Calculated properties

r2SCAN meta-GGA gives Zr3PdAu5Al3 (space group #44) a mean density of states in a window of roughly ±0.4 eV centred on E_F of 0.302 states/eV per atom.
HSEsol gives W2V2Ge3Si5 (space group #99) a mean density of states in a window of roughly ±0.4 eV centred on E_F of 0.253 states/eV per atom.
LDA+SOC predicts that ZrSnPt3Se10 (space group P3m1) (at 1.5 GPa) has a mean density of states in a window of roughly ±0.4 eV centred on E_F of 0.217 states/eV per atom.
DFT (PBEsol) predicts that TaV (space group #129) (SL with (m, n) = (4, 4)) has a mean density of states in a window of roughly ±0.4 eV centred on E_F of 1.396 states/eV per atom.
r2SCAN meta-GGA gives HfMoSn2S8 (space group #12) (pressurized to 1 GPa) a mean density of states in a window of roughly ±0.4 eV centred on E_F of 0.433 states/eV per atom.
r2SCAN meta-GGA gives Ti6W3NiPd2 (space group #71) a mean density of states in a window of roughly ±0.4 eV centred on E_F of 0.562 states/eV per atom, a frequency of the highest optical mode at Γ in the computed cell of 304.2 cm⁻¹ and a Ti2WNi–Ti2WPd mixing energy (Fm-3m endmembers as reference) of 1.408 meV atom⁻¹.
DFT (PBEsol) gives Sr2CuAgAl4Si2 (space group #5) (remark: doubtful: it relaxed to a cell whose proportions differ from the given one's by over 8%) a mean density of states in a window of roughly ±0.4 eV centred on E_F of 0.236 states/eV per atom, an arithmetic mean of the Voigt and Reuss shear moduli of 50.30 GPa, an isotropic Young's modulus in the Voigt–Reuss–Hill (VRH) scheme of 122.7 GPa, a frequency of the highest optical mode at Γ in the computed cell of 385.3 cm⁻¹, a SrAgAl2Si–SrCuAl2Si mixing energy (Imm2 endmembers as reference) of -1.465 meV atom⁻¹ and a ν_VRH of 0.219.
HSE06 hybrid DFT predicts that Cu4SnPbTe6 (space group #8) has a mean density of states in a window of roughly ±0.4 eV centred on E_F of 0.138 states/eV per atom, an arithmetic mean of the Voigt and Reuss shear moduli of 21.12 GPa, an isotropic Young's modulus in the Voigt–Reuss–Hill (VRH) scheme of 54.98 GPa, a frequency of the highest optical mode at Γ in the computed cell of 191.5 cm⁻¹, a Cu2SnTe3–Cu2PbTe3 mixing energy (Imm2 endmembers as reference) of -0.402 meV atom⁻¹ and a ν_VRH of 0.302.